First-principles data

According to HSE06 hybrid DFT, the (100) MgPb₆S₇ surface (space group C2/m) (12.9 Å thick layer) has a calculated smallest direct gap of 2.056 eV.
At the DFT (PBEsol) level, a neutral C monovacancy in epsilon carbide (Fe₃C) (C-rich environment, 24 atoms per supercell) shows a formation energy of 0.73 eV.
At the AM05 level, Ga-site Mo in L12 Fe₃Ga (space group Pm-3m) (substituted fraction x = 1/8) (remark: doubtful: it includes the strain energy of another functional's geometry) shows a substitution energy of 1.41 eV.
According to r2SCAN meta-GGA, the (100) Ti₂CoIn surface (space group C2/m) (12.3 Å thick layer) has a work function of 2.94 eV.
According to r2SCAN meta-GGA, the (100) Pd₅Sn surface (space group C2/m) (12.4 Å thick layer) has a work function of 4.59 eV.
According to HISS, a neutral Al monovacancy (site 6 of 6) in GaAl₃As₄ (space group P3m1) (64-atom simulation cell) (remark: doubtful: the moment doesn't fit the electron count, so bands are partly filled on this k-mesh) has a calculated widest gap near the Fermi level of 1.087 eV, a calculated gap between filled and empty levels of 0.000 eV, a net spin moment of the cell of 1.5 μB and a largest spin moment on one atom of 0.367 μB. Experiment gives undoped Ga0.25Al0.75As (alloy, F-43m) a band gap of 2.0 eV (300 K, indirect, Schottky barrier photoresponse).
At the DFT (PBEsol) level, the (110) surface of Zr4CoAg (space group P4/mmm) (6.8 Å film) shows a magnetic moment of 0.08 μB per atom.
According to DFT (PBEsol), the (100) surface of MnNbO4 (space group I-4m2) (5.8 Å film) has a mean distance to the nearest neighbour of 1.855 Å, a distance between the film's outermost nuclei of 5.865 Å and a shortest distance between two atoms of 1.718 Å.